r²SCAN gives Ba2In2O5 (I-42m) (remark: without LO-TO splitting) a highest phonon wavenumber at q = 0 (without LO–TO splitting) of 696 cm⁻¹.

r²SCAN predicts that Bi2O2Se (I4/mmm) (remark: without LO-TO splitting) has a highest phonon wavenumber at q = 0 (without LO–TO splitting) of 434 cm⁻¹.

PBEsol gives HfCu2Al (Fm-3m, no. 225) (on the lattice of TiCu2Al) (remark: without LO-TO splitting) a highest phonon wavenumber at q = 0 (without LO–TO splitting) of 310 cm⁻¹.

LDA predicts that LaCoH6 (R-3m, no. 166) (-1.5% biaxial strain in the (0001) plane) (remark: without LO-TO splitting) has a highest phonon wavenumber at q = 0 (without LO–TO splitting) of 1962 cm⁻¹.

r²SCAN gives InGa5Bi6 (P3m1, no. 156) (-3% biaxial strain in the (0001) plane, other dimensions held) (remark: doubtful: differences from other cells or methods may come from unequal k-meshes, smearings or other settings; without LO-TO splitting) a highest phonon wavenumber at q = 0 (without LO–TO splitting) of 194 cm⁻¹.

PBEsol predicts that MoRuAl (I4mm, no. 107) (remark: without LO-TO splitting) has a highest phonon wavenumber at q = 0 (without LO–TO splitting) of 355 cm⁻¹.

r²SCAN predicts that Mg3HgSe4 (Cmmm) (remark: without LO-TO splitting) has a highest phonon wavenumber at q = 0 (without LO–TO splitting) of 298 cm⁻¹.

LDA predicts that gamma-GaSe (R3m, no. 160) (+1.6% uniaxial strain along [11-20]) (remark: without LO-TO splitting) has a highest phonon wavenumber at q = 0 (without LO–TO splitting) of 307 cm⁻¹. Measurements on unstrained GaSe (γ, R3m) find a highest zone-centre phonon of 307.4 cm⁻¹ (single crystal, 298 K, A1 mode, Raman scattering).